interstitial carbon at an asymmetric 64° grain boundary in hexagonal close-packed ruthenium, boundary planes (8 -9 1 12)/(3 2 -5 -18), rank 66 among 106 sites, lowest MLIP energy first, solute density 0.8 nm⁻² by r²SCAN (remark: not checked against measurements) => segregation energy from its most stable site in bulk Ru (negative if bound) -0.63 eV